Simulation summary

rev-vdW-DF2 gives MoF<sub>5</sub>(ads) → MoF<sub>4</sub>(ads) + F(ads) on Si-terminated tetragonal MoSi<sub>2</sub>(112), N(CH<sub>3</sub>)<sub>2</sub>-precovered at 3.2 nm⁻² (1.24 nm² cell) (remark: this method missed its lab check on clean surfaces' barriers; an adsorbed state may be short-lived; it may split as it lands; no saddle, as the path falls straight to the products; further bonds break past the saddle) a maximum energy along the proposed reaction path, relative to the adsorbed reactant of 0.18 eV.